First-principles data

crystal & space group & system & functional & remark & result \\
\hline
RuTi & Pm-3m, No. 221 & Nb solute, rich limits set by the pure elements or spontaneous vacancies, ignoring other compounds & r²SCAN & this method missed its lab check; this route is in doubt & Q (V_Ru mechanism, equilibrium, Ru-rich, from the most stable site) 9.65 eV; equilibrium activation energy for diffusion by the Ru vacancy mechanism, relative to its most stable site (Ti-rich limit) 5.35 eV \\
Ru2Al3 & I4/mmm & dissolved Sb, rich limits set by the pure elements or spontaneous vacancies, ignoring other compounds & optB86b-vdW on r2SCAN geometries & the same calculation in r2SCAN missed its lab check; this route is in doubt & Q (V_Ru mechanism, equilibrium, Ru-rich, from the most stable site) 8.23 eV; equilibrium activation energy for diffusion by the Al vacancy mechanism, relative to its most stable site (Ru-rich limit) 2.76 eV; equilibrium activation energy for diffusion by the Ru vacancy mechanism, relative to its most stable site (Al-rich limit) 3.77 eV; Q (V_Al mechanism, equilibrium, Al-rich, from the most stable site) 3.88 eV \\